First-principles data

We ran HSE06 with spin-orbit coupling on altaite (lead telluride) and found that its band gap by HSE06 with spin-orbit coupling is 0.19 eV and its inversion energy by HSE06 (negative if inverted) is 0.19 eV.
We ran HSE06 with spin-orbit coupling on YAuPb (space group F-43m) and found that its band gap by HSE06 with spin-orbit coupling is 0.00 eV and its inversion energy by HSE06 (negative if inverted) is -0.30 eV.
We ran HSE06 with spin-orbit coupling on CsCaBi (space group P4/nmm) and found that its band gap by HSE06 with spin-orbit coupling is 1.23 eV and its inversion energy by HSE06 (negative if inverted) is 1.35 eV.